Computed values

BiSBr (space group Pnma) by r2SCAN → electronic permittivity by r2SCAN 7.96
Li2PdF (lithium palladium fluoride) (space group R-3m, no. 166) by r2SCAN → resistivity at 300 K of a square wire 8 nm wide in r2SCAN 9.9 μΩ cm
Tl2CuIn3Se6 (thallium copper indium selenide) (space group R3m, no. 160) by r2SCANh → energy of formation -0.61 eV per atom
La2O2BrCl (space group P4mm) by HSE06 → calculated band gap 5.49 eV
PdPtAuH (palladium platinum gold hydride) (space group I4mm, no. 107) by r2SCAN+rVV10 → volume 12.5 Å³ per atom
ordered CuSe0.75S0.25 (space group P-43m, no. 215) by r2SCAN → calculated band gap 0.00 eV
rubidium fluoroborate (space group F-43m, no. 216) by r2SCAN+rVV10 → lowest optical vibration at Γ -31 cm⁻¹, highest vibration at Γ, with the longitudinal shift 1147 cm⁻¹
LuWSe2Br3 (space group P3, no. 143) by r2SCAN+rVV10 with independent particles and HSE06's gap, where absorption reaches 1 per μm → photon energy at which absorption reaches 1 per μm 1.87 eV
HgScAsI2 (space group P3m1) by r2SCAN+rVV10 → hole mass in the heaviest direction 10.66 mₑ, holes' distance to the next band at their edge 0.00 eV, electrons' least distance to the next band, among the states near their edge 1.08 eV, holes' least distance to the next band, among the states near their edge 0.00 eV
ScSbO4 (space group Cmmm) by HSE06 → volume 11.8 Å³ per atom
BaInGaH (barium indium gallium hydride) (space group P3m1, no. 156) by r2SCAN → net moment 0.00 μB per atom
Lu-Mg-Zn compound LuMg2Zn4 (space group I4/mmm, no. 139) by PBE → energy of formation -0.19 eV per atom